| Compound | Symmetry | Method | Elastic Debye temperature θD [K] |
|---|---|---|---|
| InSnSe3 | P-1 | DFT-PBEsol | 161.7 |